Simulation summary

compound  symmetry  case  method  remark  result
trigonal Sr2Au3Ga6  #157  neutral native gallium interstitial (Ga_{i}), 33-site supercell  HSE06  -  N(E) within ~0.4 eV of EF 0.321 states/eV per atom
tetragonal TaNb4Cu4Si4  #87  substitutional iron on the copper site (Fe_{Cu}), 1-in-8 replacement  r2SCAN  -  N(E) within ~0.4 eV of EF 0.363 states/eV per atom; spin polarisation of the electronic states near the Fermi level -13.00 %; net μ_spin per cell 2.815 μB; largest on-site spin moment 2.551 μB
ZrTi2MoN2  P2/m  neutral Ti-on-Mo antisite, 24-atom cell  HSE06  -  N(E) within ~0.4 eV of EF 0.345 states/eV per atom
Mg4ZnIn5  P-1  neutral In vacancy (next to 4 In, 7 Mg and 1 Zn), 30-atom cell  LDA  -  N(E) within ~0.4 eV of EF 0.392 states/eV per atom
tetragonal SnMoO4  #109  substitutional tantalum on the molybdenum site (Ta_{Mo}), 1-in-4 replacement  PBEsol  not the ground state  N(E) within ~0.4 eV of EF 0.266 states/eV per atom; spin polarisation of the electronic states near the Fermi level 36.58 %; net μ_spin per cell 6.292 μB; largest on-site spin moment 1.337 μB
Ti2WIn  P4/mmm  -  r²SCAN+SOC  -  N(E) within ~0.4 eV of EF 0.606 states/eV per atom
C54 TiSi2  #70  substitutional lithium on the titanium site (Li_{Ti}), with 12.5% lithium  HSE06  -  N(E) within ~0.4 eV of EF 0.297 states/eV per atom
monoclinic Ti4SiGeW2C8  #8  -  HSE06  -  N(E) within ~0.4 eV of EF 0.241 states/eV per atom
orthorhombic Ta5Al3  #69  neutral aluminum vacancy (V_{Al}) (9-fold site), 32-site supercell  rev-vdW-DF2  -  N(E) within ~0.4 eV of EF 0.576 states/eV per atom
cubic Fe15Pd  #221  neutral iron vacancy (V_{Fe}) (site 4 of 4), 32-site supercell  r2SCAN  -  N(E) within ~0.4 eV of EF 0.647 states/eV per atom; spin polarisation of the electronic states near the Fermi level -61.03 %; net μ_spin per cell 79.6 μB; largest on-site spin moment 2.990 μB
rhombohedral K8Na3Tl13  #166  neutral native potassium interstitial (K_{i}), 24-site supercell  r²SCAN+SOC  doubtful: the average over energy may be far from the value at the Fermi level itself, and can even change the other way  N(E) within ~0.4 eV of EF 0.273 states/eV per atom
hexagonal Sc2Co3Si  #194  -  r²SCAN+rVV10  -  N(E) within ~0.4 eV of EF 0.921 states/eV per atom
hexagonal Hf3AlN2  #194  -  PBEsol  -  N(E) within ~0.4 eV of EF 0.383 states/eV per atom
TiAl3-type TaPd3  -  substitutional vanadium on the palladium site (site 1 of 2), 1-in-27 replacement  HISS  -  N(E) within ~0.4 eV of EF 0.259 states/eV per atom; spin polarisation of the electronic states near the Fermi level 0.86 %; net μ_spin per cell 2.052 μB; largest on-site spin moment 1.165 μB
tetragonal ThIr2Ge2  #129  neutral iridium vacancy (V_{Ir}) (5-fold site), 40-site supercell  HSE06  -  N(E) within ~0.4 eV of EF 0.372 states/eV per atom
tetragonal MgSc2Ru4Al  #123  neutral antisite scandium on the magnesium sublattice (Sc_{Mg}), 32-site supercell  HSE06  -  N(E) within ~0.4 eV of EF 0.638 states/eV per atom
rhombohedral Pd18TlIn26  #160  -  SOGGA  -  N(E) within ~0.4 eV of EF 0.278 states/eV per atom
trigonal IrPd2Te6  #162  -  r²SCAN+SOC  -  N(E) within ~0.4 eV of EF 0.376 states/eV per atom
tetragonal CaMgAg5  #119  substitutional cadmium on the magnesium site (Cd_{Mg}), 1-in-4 replacement  r²SCAN+rVV10  -  N(E) within ~0.4 eV of EF 0.342 states/eV per atom
hexagonal Ni3In  #194  substitutional vanadium on the indium site, with 25% vanadium  optB88-vdW  doubtful: the average over energy may be far from the value at the Fermi level itself, and can even change the other way  N(E) within ~0.4 eV of EF 1.060 states/eV per atom
Mo5Si3  C2/c  Mg substituting for Mo (15-fold site), 1 in 20  r²SCAN+D3(BJ)  -  N(E) within ~0.4 eV of EF 0.570 states/eV per atom
rhombohedral ScHf2NbCo8  #160  -  r2SCAN  -  N(E) within ~0.4 eV of EF 1.243 states/eV per atom
orthorhombic Y2Pd6PS7  #23  mid pair  PBEsol  -  N(E) within ~0.4 eV of EF 0.254 states/eV per atom
ZrTi4VN6  P1  neutral V-on-Ti antisite (site 4 of 4), 36-atom cell  HSEsol  -  N(E) within ~0.4 eV of EF 0.283 states/eV per atom
Mg2Hf2Ti  I4/mmm  -  HSE06  -  N(E) within ~0.4 eV of EF 0.562 states/eV per atom
cubic CaLaPt4  #216  substitutional palladium on the platinum site (Pd_{Pt}), 1-in-16 replacement  r²SCAN+rVV10  -  N(E) within ~0.4 eV of EF 0.556 states/eV per atom
tetragonal SrRhPF  #129  substitutional sulfur on the phosphorus site (S_{P}), 1-in-8 replacement  vdW-DF3-opt1  -  N(E) within ~0.4 eV of EF 0.362 states/eV per atom
L21 Co2FeAl  -  substitutional iridium on the cobalt site (Ir_{Co}), 1-in-16 replacement  r2SCAN  -  N(E) within ~0.4 eV of EF 0.341 states/eV per atom; spin polarisation of the electronic states near the Fermi level 7.33 %; net μ_spin per cell 40.12 μB; largest on-site spin moment 2.990 μB
In5Ga3Te8  I4/mmm  neutral Te-on-Ga antisite (site 1 of 2), 32-atom cell  HSE06  -  N(E) within ~0.4 eV of EF 0.342 states/eV per atom
gamma-ZrH  -  -  PBEsol  -  N(E) within ~0.4 eV of EF 0.556 states/eV per atom
cubic TiAgCu4  #216  neutral copper vacancy (V_{Cu}), 24-site supercell  r2SCAN  -  N(E) within ~0.4 eV of EF 0.573 states/eV per atom
tetragonal Sc8BiSb5  #82  substitutional tin on the antimony site (Sn_{Sb}) (site 1 of 2), 1-in-10 replacement  AM05  -  N(E) within ~0.4 eV of EF 0.960 states/eV per atom